compound	system	functional	remark	result
BO* dissociation to B* and O* on the Mo(110) surface	-	r2SCAN+rVV10//rev-vdW-DF2	the same calculation in rev-vdW-DF2 missed its lab check	Ea from the adsorbed reactant 1.07 eV
porous OSG low-k dielectric (SiCOH) with Si:CH3 = 3:2 (represented by Si27C18O45H54)	reaction Si-O + HF → Si-F + H-O of one molecule with one Si-O bond, selected typical bond: 1.62 Å, target Si coordination: 3 O and 1 C, leaving O coordination: 2 Si, bond angle at that O: 139°, reported for the transition state	r2SCAN+rVV10	the glass is a bond-switching model; the highest of 2 saddles	Bader charge on the attacked Si atom 3.14 e; partial charge (Bader) on the leaving O -1.56 e; Bader charge on the F atom of the molecule -0.83 e; Bader charge of the transferred hydrogen 0.69 e